Computed values

crystal  symmetry  case  method  remark  result
alpha-gallium(III) nitride  -  Ca(Ga)-F(i) associate, charge -2, atom: Ca with 1 F at 2.08 Å and 4 N at 2.23 to 2.34 Å, part of the defect  r2SCAN meta-GGA  -  ground-state Bader charge of Ca 1.46 e
Os  P63/mmc  Ca migration by the vacancy mechanism, on Os's site, paired with a vacancy of Os  r2SCAN meta-GGA  -  Q_Bader(Ca), lowest-energy state 1.19 e; Ca magnetic moment in the lowest-energy configuration 0 Bohr magnetons; ΔV_rel (ground state) 2.9 Å³; closest Ca-Os contact in the lowest-energy structure 2.67 angstrom
an extra Ca atom in amorphous La2O3  -  charge +2, mean over cells  r2SCAN meta-GGA  a learned potential made the glass  q_Bader(Ca) at the starting point of migration 1.53 e; net spin moment at the initial site of the migration path 0.0 Bohr magnetons; nearest-neighbor distance of Ca in the initial state of migration 2.23 angstrom; E_strain of the glass (initial state of migration) 1.09 eV